| crystal | case | method | remark | result |
|---|---|---|---|---|
| one Hf atom filling a single Ti vacancy 1.0 Å beneath the Si-terminated (111) facet of TiSi2 (C54) | shortest axis a, longest axis c | r2SCAN+rVV10 on rescaled rev-vdW-DF2 geometries | the same calculation in rev-vdW-DF2 missed its lab check on pure metals; the clean surface is partly reconstructed | substitutional energy of Hf at the Ti site (μ_Hf and μ_Ti from the pure solids) 0.25 eV; segregation energy ΔE_seg referenced to a like site 4.7 Å beneath the surface (negative values favour this site) -0.11 eV |
| Al3Sc(111) slab with one Si atom substituted at the Al site 2.5 Å below its Al/Sc-terminated surface | - | BEEF-vdW on rescaled rev-vdW-DF2 geometries | the same calculation in rev-vdW-DF2 missed its lab check on pure metals | substitutional energy of Si at the Al site (μ_Si and μ_Al from the pure solids) 0.03 eV; segregation energy ΔE_seg referenced to a like site 4.9 Å beneath the surface (negative values favour this site) -0.13 eV |
| one silver atom incorporated on the nickel sublattice of NiSi2 at 3.8 Å below the silicon-terminated (111) face | - | BEEF-vdW on rescaled rev-vdW-DF2 geometries | the same calculation in rev-vdW-DF2 missed its lab check on pure metals; metastable, as a structure with a displaced host atom lies lower | substitution energy of Ag for Ni relative to solid Ag and ferromagnetic bulk Ni 3.55 eV |
| single substitutional In impurity in the surface plane of W(110) | - | rev-vdW-DF2 | this method missed its lab check on pure metals | reaction energy of In-for-W substitution by InH3 gas, with 3/2 H2(g) and solid W as by-products -2.98 eV; segregation energy ΔE_seg referenced to a like site 4.4 Å beneath the surface (negative values favour this site) -2.81 eV |
| substitutional C on one Al site 1.1 Å below the Al-terminated Al3Ti(110) surface | carbon relaxes away from the ideal site | rev-vdW-DF2 | this method missed its lab check on pure metals | substitutional incorporation energy (C supplied by gaseous CH4 minus 2 H2, displaced Al going to crystalline Al) 3.23 eV; segregation energy ΔE_seg referenced to a like site 4.0 Å beneath the surface (negative values favour this site) 0.10 eV |
| one tin atom incorporated on the tantalum sublattice of TaSi2 at 3.3 Å below the silicon-terminated (10-12) face | - | rev-vdW-DF2 | this method missed its lab check on pure metals; metastable, as a structure with a displaced host atom lies lower | ΔE_sub for host + α-Sn(s) → Sn-substituted host + Ta(s) 4.20 eV |
| one copper atom incorporated on the zirconium sublattice of ZrSi2 at 4.3 Å below the silicon-terminated (021) face | axes c < a < b, Cu relaxes off the site | r2SCAN+rVV10 on rescaled rev-vdW-DF2 geometries | the same calculation in rev-vdW-DF2 missed its lab check on pure metals | substitutional energy of Cu at the Zr site (μ_Cu and μ_Zr from the pure solids) 4.46 eV; segregation energy ΔE_seg referenced to a like site 4.6 Å beneath the surface (negative values favour this site) 0.29 eV |
| O in place of one Ir atom in the top plane of the stepped Ir(211) surface | O relaxes off the site | RPBE on rescaled rev-vdW-DF2 geometries | the same calculation in rev-vdW-DF2 missed its lab check on pure metals | O_Ir defect formation energy with chemical potentials from gas-phase H2O minus H2 for O and the elemental solid for Ir 0.76 eV; segregation energy ΔE_seg referenced to a like site 4.6 Å beneath the surface (negative values favour this site) -3.64 eV |